Q: What does r²SCAN give for K2NiF4-type Ca$_{2}$GeO$_{4}$?
A: The dν/dP of the highest-wavenumber mode is 10.5 cm-1/GPa, the γ$_{i}$ of the highest-frequency mode is 2.22, the lowest mode Grüneisen constant from 50 cm-1 upwards is 0.25 and the bulk modulus of elasticity is 155 GPa.